Computed values

L10 AuCu (P4/mmm) | PBE | θ<sub>D</sub> from the mean sound velocity: 214.7 K